Calculated properties

Formula  Space group  System  Functional  Remark  Result  experiment
alpha-LiAlO2(11-20) slab  -  8.5 Å slab  PBE+D3(BJ)  -  E_vac − E_CBM 2.3 eV  -
SnGeSi10  Pm  -  mBJ  -  directional harmonic mean hole mass ⟨1/m_h*⟩⁻¹ 0.300 m_0  -
2H-SiC  P63mc  neutral C vacancy, 36-atom cell  GFN1-xTB (tight binding)  -  calculated width of the largest electronic gap close to E_F 1.127 eV; calculated E_gap (HOMO-LUMO) 0.107 eV  undoped SiC (2H, P63mc): band gap 3.2 eV
AgPAsI  Pmm2  (110) surface, 5.5 Å film  PBE+D3(BJ)  -  ionization energy 4.8 eV  -
Al6 Cu1  C2/m, No. 12  -  GGA-PBE  -  cell volume per atom 16 Å³ per atom  -
Cu3Au-type Cu3Pt  -  point defect Au_Cu, 1 of 24 replaced  GGA-PBE  -  near-Fermi-level density of states (DOS, window half-width ≈ 0.4 eV) 0.407 states/eV per atom  -
C14 Mg2Y(10-10) slab  P63/mmc, No. 194  5.2 Å slab  r2SCAN meta-GGA  doubtful: it includes the strain energy of another functional's geometry  surface energy γ 1.0 J/m2  -
Ge1 Ni1 Pt1 Si1(100) slab  Pmn21, No. 31  7.1 Å slab  DFT-LDA  -  E_vac − E_F 4.9 eV  -
Mg4I3Br5  -  sheet  DFT-LDA  -  average distance from each atom to its closest neighbor 2.698 Å; distance between the outermost atomic planes 3.531 Å; a 7.773 Å; b-axis lattice constant 13.39 Å; mean I–neighbor distance (3 nearest neighbors) 2.851 Å; mean Br–neighbor distance (3 nearest neighbors) 2.656 Å  -
B13C2  R-3m  neutral B vacancy (next to 2 C), 30-atom cell, C-rich  SevenNet-0 (machine-learned potential)  -  formation energy 1.1 eV  -
Pb1 S2 Se1 Sn1  -  ultrathin sheet  SevenNet-0 (machine-learned potential)  doubtful: it includes the strain energy of another functional's geometry  mixing energy relative to isostructural PbSnSe3 and PbSnS3 sheets 3.855 meV/atom  -
Ge4 Mo2 Si6 W3  I4mm, No. 107  -  GGA-PBE  -  near-Fermi-level density of states (DOS, window half-width ≈ 0.4 eV) 0.202 states/eV per atom  -